First-principles data

monoclinic hafnia, La-Sc pair (La$_{Hf}$–Sc$_{Hf}$), charge -1, spin 1/2, about C1 symmetry, nucleus: O with 1 O at 2.11 Å, 3 Hf at 2.16 to 2.18 Å and 1 Sc at 2.63 Å, 2.11 Å from the atom with the most spin by HSE (remark: this charge is never the stable one) -> oxygen-17 hyperfine interaction tensor eigenvalue closest to zero -4.21 MHz, oxygen-17 hyperfine interaction tensor eigenvalue with the middle absolute value -4.99 MHz, principal component of A(¹⁷O) with the largest absolute value -230 MHz, core-polarization contribution to the ¹⁷O isotropic hyperfine coupling constant 64.2 MHz